gaseous MoF5(NHMe), name: pentafluoro(methylamido)molybdenum; ωB97M-V//ωB97X-D3(BJ); negative-ion energy change on relaxing from the neutral's geometry: -0.64 eV